Simulation summary

According to HSEsol, tetragonal Al<sub>11</sub>Ti<sub>5</sub> (P4mm, No. 99) (uniaxial [110] strain of +1.2%) has a density of states within about 0.4 eV of the Fermi energy of 0.313 states/eV per atom. According to DFT-r2SCAN, Pt3CuSn6 (R-3m) has a volumetric mass density of 10.50 g/cm3, a mean nearest-neighbour (NN) spacing of 2.707 angstrom, an a of 4.413 angstrom, a c-axis length of 38.27 angstrom and an average distance from the Sn site to the atoms in its nearest-neighbour shell of 3.002 angstrom. According to DFT-HSE06, monoclinic AlCsSe<sub>2</sub> (C2/c, No. 15) has a formation energy of -1.35 eV atom⁻¹. At the v2-sregTM level, orthorhombic Ru<sub>6</sub>Ti<sub>5</sub> (Immm, No. 71) ((100) in-plane biaxial strain of +2%) shows a density of states within about 0.4 eV of the Fermi energy of 0.706 states/eV per atom.